Hf₄CdC₂As (space group P6̄m2) by MACE-MPA-0 (machine-learned potential) -> average volume per atom 16.8 Å^3/atom
ordered Sc₀.₅In₀.₂₅Ga₀.₂₅N (space group Ima2) by GGA-PBEsol -> average volume per atom 13.8 Å^3/atom
ZrTi₂Pd₅ (space group I4/mmm) by GGA-PBEsol -> average volume per atom 15.8 Å^3/atom
NaGaTe₂ (space group R3̄m) by PET-OMat-S (machine-learned potential) -> average volume per atom 28.5 Å^3/atom
CoNi₄Al₅ (space group P3m1), biaxial ε∥ = -1.2%, (0001) plane by DFT-LDA -> average volume per atom 11.9 Å^3/atom
Ca4Au4Si3Ge (space group R3) by r²SCAN -> average volume per atom 22.7 Å^3/atom
Cr₃Ge (space group Fm3̄m), biaxial ε∥ = -1%, (111) plane by DFT-LDA (remark: doubtful) -> average volume per atom 11.3 Å^3/atom
NiAl₂ (space group Fm3̄m) by HSE -> average volume per atom 14.9 Å^3/atom